[LAK on r2SCAN geometries] amorphous InGaZnO4 (cooled at 270 K/ps), O atom (bonded to 2 In and 2 Ga; 3.16 Å from the defect) at an O vacancy holding one H (charge -1; as H on metal; the missing O was bonded to 2 In and 1 Ga; nearest metals Zn at 1.7 Å, In at 2.0 Å, In at 2.5 Å, Zn at 3.0 Å and Ga at 3.5 Å) (remark: such values missed their lab check; a learned potential made the glass; it may ionize in a larger cell; metals trap two of the electrons, and in HSE06 such forms are almost never as stable as charge +1): nuclear quadrupole coupling constant C_Q of ¹⁷O = 3.08 MHz